{"compound": "(100)-oriented tetragonal AlBAs2 surface", "space_group": "P-4m2", "system": "9.1-Å-thick slab", "method": "hybrid DFT (HSE06)", "ionization energy [eV]": 5.06}
{"compound": "(11-20)-oriented trigonal RbGeSbBr6 surface", "space_group": "P312", "system": "3.6-Å-thick slab", "method": "DFT (r2SCAN)", "ionization energy [eV]": 6.21}
{"compound": "Cs4KAu5", "space_group": "P4/mmm", "system": "(110) surface, 5.9 Å film", "method": "DFT (r2SCAN)", "ionization energy [eV]": 3.37}
{"compound": "(110)-oriented tetragonal PbSn2SSe2 surface", "space_group": "I4/mmm", "system": "14.8-Å-thick slab", "method": "DFT (PBEsol)", "ionization energy [eV]": 3.93}
{"compound": "(10-10)-oriented trigonal Cs2LiCrBr6 surface", "space_group": "P-3m1", "system": "6.4-Å-thick slab", "method": "PBEsol+SOC", "ionization energy [eV]": 5.10}
{"compound": "(100)-oriented orthorhombic HgZnSe2 surface", "space_group": "Pna21", "system": "14.3-Å-thick slab", "method": "DFT (r2SCAN)", "ionization energy [eV]": 5.73}
{"compound": "orthorhombic MoSSe", "space_group": "Pmma", "system": "two-dimensional (2D) nanosheet, 1 layer thick", "method": "HSEsol", "ionization energy [eV]": 6.04}
{"compound": "(001)-oriented wolframite-type GaNbO4 surface", "system": "12.4-Å-thick slab", "method": "HISS+SOC", "ionization energy [eV]": 8.59}
{"compound": "(10-11)-oriented ilmenite-type ZnSnO3 surface", "space_group": "R-3", "system": "8.7-Å-thick slab", "method": "DFT (PBEsol)", "ionization energy [eV]": 6.81}
{"compound": "RbTlAu2I4", "space_group": "I222", "system": "(010) surface, 4.3 Å film", "method": "DFT (PBEsol)", "ionization energy [eV]": 5.60}
{"compound": "(11-20)-oriented rhombohedral PdZnF6 surface", "space_group": "R-3", "system": "10.0-Å-thick slab", "method": "hybrid DFT (HSE06)", "ionization energy [eV]": 10.29}
{"compound": "(010)-oriented orthorhombic HgZn2S3 surface", "space_group": "Fdd2", "system": "11.7-Å-thick slab", "method": "DFT (PBEsol)", "ionization energy [eV]": 5.87}
{"compound": "(100)-oriented tetragonal Cs2AgCuBr6 surface", "space_group": "I4/mmm", "system": "11.1-Å-thick slab", "method": "DFT (PBEsol)", "ionization energy [eV]": 6.10}
{"compound": "Rb2PdI6", "space_group": "I4/m", "system": "(101) surface, 12.7 Å film", "method": "BLYP", "ionization energy [eV]": 5.28}
{"compound": "ScBi4SbTe9", "space_group": "Cm", "system": "sheet, 1 layer", "method": "r2SCAN+D3(BJ)", "remark": "doubtful", "ionization energy [eV]": 5.58}
{"compound": "(100)-oriented tetragonal Sr2ScO3F surface", "space_group": "P4/nmm", "system": "10.1-Å-thick slab", "method": "hybrid DFT (HSE06)", "ionization energy [eV]": 4.79}